Simulation summary

optB88-vdW//rev-vdW-DF2 run on Al(N(CH3)2)(Me-amd)* → Al(Me-amd)* + N(CH3)2* on the Al/Rh-terminated RhAl(110) surface, Me-amd: N,N'-dimethylacetamidinate (remark: this method puts whole depositions too far uphill) finished: ΔE_rxn (species adsorbed separately) = 0.53 eV
r2SCAN+rVV10 run on bare α-Al2O3(0001), etch step *OH + *OH → *O + H2O(g) (H2O forming from OH and a neighbouring OH; once the site has reacted with 2 HCl), 1.37 nm² cell (remark: not checked against measurements; the initial surface may have a lower form) finished: reaction energy to the separated products = 2.89 eV, ΔE_rxn before desorption of the products = 1.50 eV
HSE06-D3(BJ)//r2SCAN+rVV10 run on amorphous HfO2 with 6.7×10¹⁴ OH/cm², reaction Hf(NMe2)4 → HfC8H24N4(H)* (in which the surface's O-H bond parts, with what it took from the surface in brackets; Hf(NMe2)4 = tetrakis(dimethylamido)hafnium), 1.19 nm² of surface per supercell (remark: not checked against measurements; one patch of a glass that a learned potential made) finished: ΔE, separated reactants → adsorbed products = -3.05 eV
optB88-vdW//rev-vdW-DF2 run on C2H2(ads) → 2 CH(ads) on Mo5Si3(110) with Si termination (remark: not checked against measurements) finished: ΔE_rxn (species adsorbed separately) = 0.14 eV
rev-vdW-DF2//r2SCAN+rVV10 run on amorphous SiO2 with 4.1×10¹⁴ OH/cm², reaction CCTBA → Co2(CO)5(C6H10)* + CO (CCTBA = dicobalt hexacarbonyl tert-butylacetylene), 1.45 nm² of surface per supercell (remark: not checked against measurements; one patch of a glass that a learned potential made; the slab has a lower form) finished: ΔE, separated reactants → adsorbed products = 0.50 eV, reaction energy to the fully separated products, referenced to the separated reactants = 0.72 eV, reaction energy for desorption of the gaseous product = 0.21 eV
RPBE//r2SCAN+rVV10 run on Mo (110), bare, reaction MeSH → SMe* + H* (by S-H scission; MeSH = methanethiol), 1.12 nm² of surface per supercell (remark: not checked against measurements) finished: ΔE, separated reactants → adsorbed products = -2.41 eV
r2SCAN+rVV10//rev-vdW-DF2 run on AlH(CH3)2Cl(a) → Al(CH3)2Cl(a) + H(a) on the Al-terminated (110) face of Al3Ta (remark: this method puts whole depositions too far uphill) finished: ΔE_rxn (species adsorbed separately) = -0.07 eV
RPBE//rev-vdW-DF2 run on the reaction Ir(C2H4)2(Cp)* → Ir(cyclo[CCHCHCHCH])(C2H4)2* + H* on Ir(111) (remark: this method puts whole depositions too far uphill) finished: ΔE_rxn (species adsorbed separately) = -1.62 eV
RPBE//rev-vdW-DF2 run on Al(CH3)Cl2* dissociation to Al(CH3)Cl* + Cl* on the NiAl(110) surface exposing both Al and Ni (remark: this method puts whole depositions too far uphill) finished: ΔE_rxn (species adsorbed separately) = 0.37 eV
r2SCAN+rVV10//rev-vdW-DF2 run on reaction Ru(cymene)(tmm)* + O* → Ru(cyclo[C(C(CH3)2)CHCHC(CH3)CHCH])(tmm)* + OH* on Ru(0001), cymene: p-cymene, tmm: trimethylenemethane (remark: this method puts whole depositions too far uphill) finished: ΔE_rxn (species adsorbed separately) = -2.58 eV
HSE06-D3(BJ)//r2SCAN+rVV10 run on Si(100)-(2×1), with one H on each dimer atom, reaction Si-H* + HfCp2Me2 → Si-Me* + HfH(C5H5)2Me (HfCp2Me2 = bis(cyclopentadienyl)dimethylhafnium), 1.18 nm² cell (remark: not checked against measurements) finished: ΔE, separated reactants → adsorbed products = -0.86 eV, reaction energy to the fully separated products, referenced to the separated reactants = -0.23 eV, reaction energy for desorption of the gaseous product = 0.63 eV
rev-vdW-DF2 run on step in which adsorbed CH2C(O)CHC(CH)O and adsorbed O react to give adsorbed CH2C(O)CHC(C)O and adsorbed OH on Rh(211) (remark: not checked against measurements) finished: ΔE_rxn (species adsorbed separately) = -0.36 eV
optB88-vdW//r2SCAN+rVV10 run on amorphous Si3N4 with 4.3 NH2 and 4.3 NH per nm², reaction N-H* + Hf(NEtMe)4 → N-Hf(NEtMe)3* + HNEtMe (Hf(NEtMe)4 = tetrakis(ethylmethylamido)hafnium), 2.33 nm² cell (remark: not checked against measurements; its edge-sharing tetrahedra may be unusually reactive; one patch of a glass that a learned potential made; the slab has a lower form) finished: ΔE, separated reactants → adsorbed products = -1.46 eV, reaction energy to the fully separated products, referenced to the separated reactants = -0.83 eV, annealed-surface reaction energy, separated reactants to separated products = -1.12 eV, reaction energy for desorption of the gaseous product = 0.63 eV
r2SCAN+rVV10//rev-vdW-DF2 run on SiI3OCH(CH2N(CH3)2)(CH3)_ad → dmap_ad + SiI3_ad at the (111) surface of NiSi2 (Si-terminated), dmap: 1-dimethylamino-2-propoxide (remark: not checked against measurements) finished: ΔE_rxn (species adsorbed separately) = -1.13 eV
optB88-vdW//rev-vdW-DF2 run on HN(CH3)2(a) → N(CH3)2(a) + H(a) on the Si-terminated (10-12) face of NbSi2 (remark: not checked against measurements) finished: ΔE_rxn (species adsorbed separately) = -0.62 eV
RPBE//rev-vdW-DF2 run on cleavage of hydrogen from surface-bound CH3CH2CH2CH, with CH3CH2CH2C and H both staying adsorbed, on θ-CuAl2(001) terminated by aluminum (remark: not checked against measurements) finished: ΔE_rxn (species adsorbed separately) = 0.40 eV